Calculated properties

Task: estimate the r2SCAN molecular dynamics result for one impact of a neutral 25 eV Ar atom on β-Si3N4(0001) with 6.0 NH2 and 6.0 NH per nm², after adding 5.3 HCl per nm² (incident along the normal, on a line that passes 1.56 Å from Cl 2.5 Å above the top and 0.60 Å from H 0.7 Å above the top, slab at 0 K, depths below the host's highest atom, negative above it) (remark: one trajectory, not a mean).
Answer: projectile depth at 39 fs -2.15 Å, projectile depth at 46 fs -1.61 Å, projectile depth at 71 fs -0.22 Å, projectile depth at 72.4 fs -0.16 Å, projectile depth at 206.8 fs -0.30 Å and projectile depth at 329 fs -3.02 Å

Q: What does r2SCAN molecular dynamics give for one impact of a neutral 25 eV Ar atom on (100) face of MgO with no adsorbed species (0° incidence, targeted 0.1 Å from the highest atom, which is O, passing 0.09 Å from O level with the top and 0.10 Å from Mg 2.1 Å under the top, 0 K slab, z positive into the surface from the host's highest atom) (remark: one trajectory, not a mean)?
A: The projectile depth at 59.8 fs is -0.98 Å, the projectile depth at 81.1 fs is -1.62 Å, the projectile depth at 98.6 fs is -2.22 Å, the projectile depth at 116.4 fs is -2.87 Å, the projectile depth at 131.4 fs is -3.46 Å and the projectile depth at 146.4 fs is -4.07 Å.

Q: What does r2SCAN molecular dynamics give for one impact of a neutral 25 eV Ar atom on bare monoclinic HfO2(-111) (incident at 30° from the normal, on a line that passes 1.97 Å from O 1.0 Å below the top and 0.48 Å from Hf 1.5 Å below the top, slab at 0 K, depths below the host's highest atom, negative above it) (remark: one trajectory, not a mean)?
A: The projectile depth at 1.2 fs is -3.20 Å, the projectile depth at 7.1 fs is -2.64 Å, the projectile depth at 13 fs is -2.08 Å, the projectile depth at 18.9 fs is -1.52 Å, the projectile depth at 24.9 fs is -0.96 Å and the projectile depth at 30.9 fs is -0.44 Å.

Q: What does r2SCAN molecular dynamics give for one impact of a neutral 50 eV Ar atom on α-cristobalite SiO2(101) slab terminated by 2.4 OSiMe3 per nm² and 2.4 OH per nm² (incident along the normal, on a line that passes 1.79 Å from H 0.4 Å above the top and 1.19 Å from H 0.1 Å below the top, slab at 0 K, at the moment of the greatest force on the projectile) (remark: the slab is thin for this impact; one trajectory, not a mean)?
A: The depth z of the projectile (z = 0 at the topmost host atom, z > 0 below) is 3.07 Å.

Task: estimate the r2SCAN molecular dynamics result for one impact of a neutral 50 eV Ar atom on Si(111), with one Cl on each top Si atom (incident along the normal, aimed at a point 0.1 Å from the highest Si atom, on a line that passes 0.10 Å from Cl 2.1 Å above the top and 0.10 Å from Si at the top, slab at 0 K, at the moment of the greatest force on the projectile) (remark: the slab is thin for this impact; one trajectory, not a mean).
Answer: depth z of the projectile (z = 0 at the topmost host atom, z > 0 below) -3.17 Å

Q: What does r2SCAN molecular dynamics give for one impact of a neutral 25 eV Ar atom on bare TiN(100) (incident along the normal, aimed at a point 0.1 Å from the highest Ti atom, on a line that passes 0.10 Å from Ti 0.2 Å below the top and 0.10 Å from N 2.2 Å below the top, slab at 0 K, depths below the host's highest atom, negative above it) (remark: one trajectory, not a mean)?
A: The projectile depth at 1.2 fs is -4.07 Å, the projectile depth at 7.1 fs is -3.42 Å, the projectile depth at 13 fs is -2.77 Å, the projectile depth at 18.9 fs is -2.12 Å, the projectile depth at 25.2 fs is -1.48 Å and the projectile depth at 29.9 fs is -1.18 Å.

Task: estimate the r2SCAN molecular dynamics result for one impact of a neutral 25 eV Ar atom on amorphous Al2O3 with no surface termination (normal incidence, aimed at a point 0.1 Å from the middle of the widest gap between the top atoms, trajectory passing 0.60 Å from O 1.6 Å below the top and 1.78 Å from Al 1.7 Å below the top, slab at 0 K, depth measured down from the host's highest atom, negative above it) (remark: one trajectory, not a mean; a learned potential made the glass).
Answer: projectile depth at 1.2 fs -1.72 Å, projectile depth at 7.1 fs -1.07 Å, projectile depth at 13.1 fs -0.42 Å, projectile depth at 19.6 fs 0.21 Å, projectile depth at 21.2 fs 0.34 Å and projectile depth at 29.7 fs 0.84 Å

Q: What does r2SCAN molecular dynamics give for one impact of a neutral 50 eV Ar atom on 1L-MoS2 (θi = 75° from the normal, impact parameters b1 = 1.18 Å and b2 = 0.63 Å (both top-layer S), Ts = 0 K, depth = 0 at the topmost host atom, negative above) (remark: one trajectory, not a mean)?
A: The projectile depth at 25.9 fs is -2.64 Å, the projectile depth at 30.1 fs is -2.48 Å, the projectile depth at 55.6 fs is -1.76 Å, the projectile depth at 61.7 fs is -1.71 Å, the projectile depth at 73.4 fs is -1.89 Å and the projectile depth at 95.6 fs is -2.69 Å.